Computed values

r2SCAN predicts that cubic FeNbSn in F-43m has a magnetization of 0.21 T and a spin polarization at E_F of -100 %.